We ran Stillinger-Weber (force field) on ordered Hg0.25Zn0.75S (P3m1) (-0.75% biaxial strain parallel to (0001)) and found that its strain energy E_s is 0.829 meV/atom and its average in-plane stress (tensile positive) is -0.813 GPa.

We ran PET-MAD-S 1.6 (machine-learned potential) on YScO3 (P63/mmc) (+2.4% biaxial strain parallel to (10-10)) and found that its strain energy E_s is 10.62 meV/atom and its average in-plane stress (tensile positive) is 5.209 GPa.

We ran CHGNet 0.3.0 (machine-learned potential) on ordered GaP0.2As0.8 (R3m) (-1% biaxial strain parallel to (0001)) and found that its strain energy E_s is 0.801 meV/atom and its average in-plane stress (tensile positive) is -0.590 GPa.

When paraelectric LiNbO3 (+0.5% biaxial strain parallel to (0001)) is calculated with GGA-PBE, the strain energy E_s is 0.333 meV/atom and the average in-plane stress (tensile positive) is 1.318 GPa.